First-principles data

Q: What does DFT-HSE06 give for a substitutional germanium impurity at the tellurium site in ZnTe [#216] (1 in every 16 substituted) (remark: doubtful)?
A: The total spin magnetic moment of the cell is 2 μ_B and the maximum local spin moment is 0.385 μ_B.

Q: What does r²SCAN+rVV10 give for a neutral vacant tin site in wurtz-kesterite Li2CoSnS4 (periodic cell with 32 atoms)?
A: The total spin magnetic moment of the cell is 16 μ_B and the maximum local spin moment is 2.585 μ_B.

Q: What does DFT-PBEsol give for a neutral Br vacancy in Ba2F2BrI [P4mm] (24-atom cell)?
A: The total spin magnetic moment of the cell is 1 μ_B and the maximum local spin moment is 0.021 μ_B.

Q: What does r²SCAN+rVV10 give for a substitutional chromium impurity at the hafnium site in CdI2-type HfS2 (1 in every 9 substituted) (remark: doubtful: the moment doesn't fit the electron count, so bands are partly filled on this k-mesh)?
A: The total spin magnetic moment of the cell is 2.893 μ_B and the maximum local spin moment is 2.844 μ_B.

Q: What does BEEF-vdW give for a substitutional antimony impurity at the sulfur site (next to 1 As and 3 Bi) in Bi3AsS6 [#36] (1 in every 24 substituted)?
A: The total spin magnetic moment of the cell is 0.999 μ_B and the maximum local spin moment is 0.251 μ_B.

Task: estimate the OFR2 result for a substitutional molybdenum impurity at the silicon site in β-Y2Si2O7 [#12] (1 in every 6 substituted).
Answer: total spin magnetic moment of the cell 2 μ_B and maximum local spin moment 1.524 μ_B

Task: estimate the BEEF-vdW result for Pb substituting for In (site 2 of 3) in BiIn3Se6 [P21/m] (1 in 12) (remark: doubtful).
Answer: total spin magnetic moment of the cell 0.334 μ_B and maximum local spin moment 0.043 μ_B

Task: estimate the DD-RSH-CAM result for neutral interstitial copper in Na5CuO2Te [#123] (periodic cell with 36 atoms).
Answer: total spin magnetic moment of the cell 1 μ_B

Task: estimate the AM05 result for a substitutional molybdenum impurity at the zirconium site in orthorhombic SrZrO3 [#62] (25% Mo substitution) (remark: doubtful: the moment doesn't fit the electron count, so bands are partly filled on this k-mesh).
Answer: total spin magnetic moment of the cell 1.833 μ_B and maximum local spin moment 1.263 μ_B

Task: estimate the DFT-PBEsol result for a substitutional gallium impurity at the vanadium site in zircon ScVO4 (1 in every 8 substituted).
Answer: total spin magnetic moment of the cell 2 μ_B and maximum local spin moment 0.292 μ_B

Task: estimate the r²SCAN+rVV10 result for a substitutional phosphorus impurity at the oxygen site (next to 3 Sn) in Mn2Sn3O8 [#12] (1 in every 16 substituted).
Answer: total spin magnetic moment of the cell 19 μ_B and maximum local spin moment 4.289 μ_B

Task: estimate the DFT-PBEsol result for S substituting for O in LiLa2FeO6 [R-3] (1 in 24) (remark: not the ground state).
Answer: total spin magnetic moment of the cell 12 μ_B and maximum local spin moment 2.226 μ_B

Task: estimate the r²SCAN+rVV10 result for Zn substituting for Cu in AgCuF6 [R-3] (1 in 4).
Answer: total spin magnetic moment of the cell 1 μ_B and maximum local spin moment 1.073 μ_B

Q: What does DFT-r2SCAN give for a substitutional fluorine impurity at the oxygen site in CaWO4 [#141] (1 in every 24 substituted)?
A: The total spin magnetic moment of the cell is 1 μ_B.

Task: estimate the optPBE-vdW result for a substitutional zinc impurity at the silicon site (site 1 of 2) in coesite (SiO2) (1 in every 8 substituted).
Answer: total spin magnetic moment of the cell 2 μ_B and maximum local spin moment 0.344 μ_B

Task: estimate the r²SCAN+rVV10 result for a neutral vacant platinum site (site 1 of 5) in VMoPt14 [#123] (periodic cell with 32 atoms) (remark: doubtful).
Answer: total spin magnetic moment of the cell 1.122 μ_B

Task: estimate the r²SCAN+D3(BJ) result for a substitutional sulfur impurity at the chlorine site (site 2 of 3) in YBiCl6 [#5] (1 in every 24 substituted).
Answer: total spin magnetic moment of the cell 1 μ_B

Task: estimate the HISS result for a neutral carbon interstitial defect in Ti4SnTe8 [#166] (periodic cell with 26 atoms) (remark: doubtful).
Answer: total spin magnetic moment of the cell 2 μ_B and maximum local spin moment 0.972 μ_B

Q: What does rev-vdW-DF2 give for a substitutional germanium impurity at the molybdenum site in hexagonal MoTe2 (1 in every 8 substituted) (remark: doubtful: the moment doesn't fit the electron count, so bands are partly filled on this k-mesh)?
A: The total spin magnetic moment of the cell is 0.731 μ_B and the maximum local spin moment is 0.180 μ_B.

Q: What does DFT-r2SCAN give for a substitutional rhodium impurity at the molybdenum site in scheelite-type SrMoO4 (25% Rh substitution)?
A: The total spin magnetic moment of the cell is 1 μ_B and the maximum local spin moment is 0.382 μ_B.

Task: estimate the DFT-r2SCAN result for a neutral vacant cesium site in elpasolite Cs2NaBiCl6 (periodic cell with 30 atoms).
Answer: total spin magnetic moment of the cell 1 μ_B and maximum local spin moment 0.063 μ_B

Q: What does rVV10 give for a neutral I-on-Zn antisite in ZnSbI [Cmcm] (30-atom cell) (remark: doubtful)?
A: The total spin magnetic moment of the cell is 0.193 μ_B and the maximum local spin moment is 0.025 μ_B.

Q: What does r²SCAN+D3(BJ) give for a substitutional tellurium dopant (site 3 of 4) in I [#5] (1 in every 24 substituted)?
A: The total spin magnetic moment of the cell is 1 μ_B and the maximum local spin moment is 0.454 μ_B.

Task: estimate the r²SCAN+rVV10 result for a neutral vacant oxygen site (site 1 of 5) in Ca2CrPO7 [#8] (periodic cell with 33 atoms).
Answer: total spin magnetic moment of the cell 5 μ_B and maximum local spin moment 1.852 μ_B

Task: estimate the DFT (LDA) result for a substitutional phosphorus impurity at the sulfur site in Cu2B2SSe3 [#5] (1 in every 4 substituted) (remark: doubtful).
Answer: total spin magnetic moment of the cell 0.073 μ_B and maximum local spin moment 0.019 μ_B

Q: What does DFT-r2SCAN give for Cl substituting for O (next to 1 V) in FeVO4 [Imma] (1 in 16)?
A: The total spin magnetic moment of the cell is 1 μ_B and the maximum local spin moment is 3.983 μ_B.

Task: estimate the TASK result for a neutral vacant sulfur site (4-fold site) in Fe2TlS3 [#63] (periodic cell with 24 atoms) (remark: doubtful: the cells may be in different spin or electronic states, so their differences needn't come from the stated change).
Answer: total spin magnetic moment of the cell 30.4 μ_B

Task: estimate the DFT-r2SCAN result for Ni substituting for Ga (site 2 of 6) in Ga3AlP3Sb [P3m1] (1 in 18) (remark: doubtful).
Answer: total spin magnetic moment of the cell 1 μ_B

Q: What does r²SCAN+rVV10 give for a substitutional sulfur impurity at the oxygen site (site 3 of 3) in double perovskite Ca2NiWO6 (1 in every 24 substituted)?
A: The total spin magnetic moment of the cell is 8 μ_B and the maximum local spin moment is 1.690 μ_B.

Q: What does DFT-PBEsol give for Ti substituting for Zr in Sr2ZrAlO6 [Fm-3m] (1 in 4) (remark: doubtful)?
A: The total spin magnetic moment of the cell is 0.551 μ_B.

Q: What does DFT-r2SCAN give for a substitutional molybdenum impurity at the tantalum site in M'-type GdTaO4 (25% Mo substitution)?
A: The total spin magnetic moment of the cell is 29 μ_B and the maximum local spin moment is 6.939 μ_B.

Task: estimate the PBEsol+SOC result for a substitutional bismuth impurity at the magnesium site (site 2 of 2) in Mg3V2O8 [#64] (1 in every 6 substituted).
Answer: total spin magnetic moment of the cell 0.964 μ_B, maximum local spin moment 0.400 μ_B and maximum absolute site-resolved orbital moment m_orb 0.025 μ_B